| crystal | space group | system | functional | result |
|---|---|---|---|---|
| CdZn2Se3 | P31m | (10-10) surface, 6.1 Å film | DFT-PBEsol | EA 3.82 eV |
| ordered LaSe0.5S0.5 | P4/mmm | Cl replacing S, 1 of 8 replaced | PET-MAD-S 1.6 (machine-learned potential) | substitutional energy 1.13 eV |
| ordered ZrSe1.5Te0.5 | - | isolated sheet | hybrid DFT (HSE06) | EA 4.88 eV |
| ordered Ta0.5Nb0.5N | P-62m | (10-10) face, 14.6 Å slab | DFT (r2SCAN) | average nearest-neighbor distance ⟨d_NN⟩ 2.180 Å; film thickness measured between the outermost atomic centers 13.13 Å; smallest interatomic separation 2.035 Å |
| Rh4P4Se3S | R3 | - | HSE03 | optical transition energy (median) 3.848 eV |
| NaP | P212121 | (001) surface, 5.0 Å film | MACE-MPA-0 (machine-learned potential) | surface energy per unit area 0.36 J/m² |
| LiFeAs2O7 | C2 | Bi substituting for As, 1 in 6 | DFT (r2SCAN) | calculated maximum gap around the Fermi energy 1.168 eV; calculated E_gap (HOMO-LUMO) 1.168 eV |
| TaMo3S7Te | P3m1 | neutral Ta interstitial, 36-site supercell | hybrid DFT (HSE06) | average DOS within approximately ±0.4 eV of the Fermi level 0.168 states/eV per atom |